## hexagonal La3CuSnS7 [P63, no. 173]
DFT-HSE06 results
calculated least direct gap: 2.90 eV

## hexagonal ThB2 [P6/mmm, no. 191]
DFT-PBEsol results
phonon-limited resistivity at 300 K along the best direction: 10.42 μΩ cm
ratio of the highest to the lowest resistivity by direction: 1.22
phonon-limited resistivity at 77 K by Ziman's formula: 1.23 μΩ cm
rise of the phonon-limited resistivity with temperature at 300 K: 0.46 % per K
Drude lifetime of the electrons at 300 K: 17.5 fs
plasma energy in PBEsol: 4.87 eV